Simulation summary

ordered GaP0.2As0.8 (space group R3m) (+1% (0001) biaxial strain) was studied in r²SCAN+D3(BJ), where its conduction-band effective mass equals 0.04 m0.
MoReTe4 (space group P-6m2) was studied in rev-vdW-DF2, where its mean atomic volume equals 25.5 Å3/atom.